When monoclinic SnPb₃Cl₈ (C2, monoclinic) is calculated with r²SCAN+rVV10, the ΔEf is -1.35 eV atom⁻¹.
When Y5Rh2Sn (I4/mcm) is calculated with r²SCAN, the ΔEf is -0.75 eV atom⁻¹.
We ran r²SCAN+rVV10 on tetragonal PtCs₂Br₄Cl₂ (I4/mmm, tetragonal) and found that its ΔEf is -1.35 eV atom⁻¹.
We ran r²SCAN on orthorhombic CuLaBaS₃ (Pnma, orthorhombic) and found that its ΔEf is -1.97 eV atom⁻¹.
We ran r²SCAN on tetragonal ordered Hf₀.₅Ti₀.₅Al₃ (P4/mmm, tetragonal) and found that its ΔEf is -0.41 eV atom⁻¹.
When BaZnTeO5 (C2/c) is calculated with r²SCAN, the ΔEf is -1.85 eV atom⁻¹.
We ran r²SCAN+rVV10 on Na5InBr6 (C2/m) and found that its ΔEf is -1.59 eV atom⁻¹.
When tetragonal Mn₃Ti₅ (P4/mmm, tetragonal) is calculated with r²SCAN, the ΔEf is -0.07 eV atom⁻¹.
We ran r²SCAN+rVV10 on triclinic C₂₂H₁₃IO₂ (P1̄, triclinic) and found that its ΔEf is -0.03 eV atom⁻¹.
We ran r²SCAN on monoclinic IrRh₅Hf₄ (C2/m, monoclinic) and found that its ΔEf is -0.95 eV atom⁻¹.
We ran r²SCAN on trigonal InMn₈Zr₃ (P3m1, trigonal) and found that its ΔEf is -0.14 eV atom⁻¹.
When monoclinic HfPuBr₆ (C2/m, monoclinic) is calculated with r²SCAN+rVV10, the ΔEf is -1.66 eV atom⁻¹.